We ran PBEsol on HSE06 geometries on a C dangling bond (backed by three Si) with added F (charge 0; 0.2 Å into the 4H-SiC from the interface; nearest its centre are C at 0.7 Å, F at 0.7 Å and Si at 2.1 Å) in a stack of SiO2/4H-SiC(11-20) stack (remark: atoms' shifts narrowly missed their lab check; one small model of the interface) and found that its initial-state C 1s binding-energy shift caused by the defect (one atom 0.7 Å from the defect's centre) is 1.81 eV, its initial-state Si 2p binding-energy shift caused by the defect (one atom 2.1 Å from the defect's centre) is 0.00 eV, its initial-state Si 2p binding-energy shift caused by the defect (one atom 2.2 Å from the defect's centre) is -0.02 eV, its initial-state Si 2p binding-energy shift caused by the defect (one atom 2.3 Å from the defect's centre) is 0.05 eV, its initial-state O 1s binding-energy shift caused by the defect (one atom 2.6 Å from the defect's centre) is 0.01 eV and its initial-state O 1s binding-energy shift caused by the defect (one atom 2.8 Å from the defect's centre) is -0.22 eV.